An Al_Pu[0] center in MgCu2-type PuAl2 (periodic cell with 24 atoms) was studied in TM (remark: doubtful: the moment doesn't fit the electron count, so bands are partly filled on this k-mesh), where its calculated gap between filled and empty levels equals 0.000 eV.

Within DFT-PBEsol, a Na_Sr center in Sr2Ir3Rh intermetallic in R-3m (site fraction 1/8) is found to have a substitution energy of 1.43 eV.

Within GLLB-SC, SnSiGe2Se8 in C2 (remark: doubtful) is found to have an electron effective mass of 0.40 m_e.

Within DFT-r2SCAN, a (110) slab of HfNbIn intermetallic in I4mm (film thickness 12.5 Å) is found to have a mean distance to the nearest neighbour of 2.895 Å, a distance between the film's outermost nuclei of 10.76 Å and a shortest distance between two atoms of 2.820 Å.

Within PET-MAD-S 1.6 (machine-learned potential), Cu6Zn5Al intermetallic in Cmmm is found to have a formation energy of -0.15 eV/atom.

the (100) Fe2Zr2CSi2 surface in C2/m (film thickness 4.0 Å) was studied in PBEsol+DMFT, where its largest lasting moment of a d shell in the paramagnet equals 1.044 μB, its largest instantaneous moment of a d shell equals 1.999 μB and its mass enhancement of the quasiparticles equals 1.928.

A Cl_O center (site 1 of 2) in magnesium iron tantalum oxide Mg2FeTaO6 in R3 (16.7% Cl-doped) was studied in HISS (remark: not the ground state), where its calculated gap between filled and empty levels equals 4.767 eV, its net spin moment of the cell equals 4 μB and its largest spin moment on one atom equals 3.512 μB.

Within PET-OMAD-S (machine-learned potential), As substituting for Si in Cu5Si2S7 in P1 (1 in 4) is found to have a substitution energy of 1.91 eV.